With HISS, we obtain for a Ni2W(110) slab (No. 71) (4.2 Å slab) an electronic DOS in a window of about ±0.2 eV centered on the Fermi energy of 0.562 states/eV per atom.

Calculations on a (100)-oriented slab of Ni5Pt2Fe2 (roughly 12 angstroms thick, using the ordered phase's crystallographic axes, outermost nickel atoms replaced by palladium) with r²SCAN yield an electronic DOS in a window of about ±0.2 eV centered on the Fermi energy of 0.756 states/eV per atom, a spin polarization near EF of -58.63 % and a largest on-site spin moment of 3.146 Bohr magnetons.

With HISS, we obtain for a RuTa8(100) slab (No. 139) (9.7 Å slab) an electronic DOS in a window of about ±0.2 eV centered on the Fermi energy of 0.545 states/eV per atom.

Calculations on a 2D slab of ZrHf3S4Te4 (No. 6) (number of layers: 1) with DFT-LDA yield an electronic DOS in a window of about ±0.2 eV centered on the Fermi energy of 0.145 states/eV per atom.

With HSE, we obtain for a RhScLaSi2(100) slab (No. 119) (4.2 Å slab) (remark: doubtful) an electronic DOS in a window of about ±0.2 eV centered on the Fermi energy of 0.508 states/eV per atom.

Calculations on Mo2Sb3 (No. 12) with DFT-LDA yield an electronic DOS in a window of about ±0.2 eV centered on the Fermi energy of 0.438 states/eV per atom.

Calculations on a Ga5YLa4(110) slab (No. 123) (5.2 Å slab) with r²SCAN+SOC (remark: doubtful) yield an electronic DOS in a window of about ±0.2 eV centered on the Fermi energy of 0.662 states/eV per atom.

Calculations on a PbPdLa(10-10) slab (No. 189) (20.1 Å slab) with vdW-DF3-opt2 yield an electronic DOS in a window of about ±0.2 eV centered on the Fermi energy of 0.515 states/eV per atom.

With r²SCAN+rVV10, we obtain for a SnGa2Co2(0001) slab (No. 164) (4.9 Å slab) an electronic DOS in a window of about ±0.2 eV centered on the Fermi energy of 0.590 states/eV per atom.

With r²SCAN, we obtain for an Y2C electride(10-11) slab (No. 166) (6.1 Å slab) an electronic DOS in a window of about ±0.2 eV centered on the Fermi energy of 1.226 states/eV per atom.

With HSE, we obtain for a (100)-oriented slab of MoWTa (t ≈ 13 Å, outermost Mo atoms replaced with Co) an electronic DOS in a window of about ±0.2 eV centered on the Fermi energy of 0.602 states/eV per atom.

With GGA-PBEsol, we obtain for a PdS(11-20) slab (No. 194) (9.0 Å slab) an electronic DOS in a window of about ±0.2 eV centered on the Fermi energy of 0.557 states/eV per atom.

Calculations on an In2La3Ge(10-10) slab (No. 164) (9.3 Å slab) with GGA-PBEsol yield an electronic DOS in a window of about ±0.2 eV centered on the Fermi energy of 1.028 states/eV per atom.

Calculations on a PdRhAs(10-10) slab (No. 189) (22.3 Å slab) with r²SCAN+D3(BJ) yield an electronic DOS in a window of about ±0.2 eV centered on the Fermi energy of 0.305 states/eV per atom.

With r²SCAN, we obtain for an Ag3Te2(101) slab (No. 113) (8.3 Å slab) (remark: doubtful: this method may have relaxed the cell to another structure than the given one) an electronic DOS in a window of about ±0.2 eV centered on the Fermi energy of 0.573 states/eV per atom.

With HSE, we obtain for a zeta′-SnAu5(10-10) slab (8.8 Å slab) an electronic DOS in a window of about ±0.2 eV centered on the Fermi energy of 0.234 states/eV per atom.